{"compound": "atomic Br coadsorbed with a pre-existing C adlayer (9.3 atoms nm⁻²) on Al-terminated Al₃Ta(110)", "system": "1.4 nm² surface supercell", "method": "rev-vdW-DF2", "remark": "this method missed its lab check on clean surfaces; the surface itself rearranges; the layer has a lower arrangement that the search missed; the search may have missed a lower arrangement of the layer; may include a further rebuilding of the surface", "ΔE_ads (negative for stable adsorption) [eV]": -4.25}